compound; symmetry; system; theory; mean atomic volume [Å3/atom]
Al4Hf2Y; I4/mmm, tetragonal; +1.6% biaxial strain in the (001) plane; MACE-MPA-0 (machine-learned potential); 20.2
Ba4NaO12Ta3; Im-3m, cubic; -; HSE06; 14.2
In7La4Li2MgPt2; P1, triclinic; -1% biaxial strain in the (001) plane; PET-OMAD-S (machine-learned potential); 23.0
In3GaAl2As5P; Cm; -; PET-MAD-S 1.6 (machine-learned potential); 25.1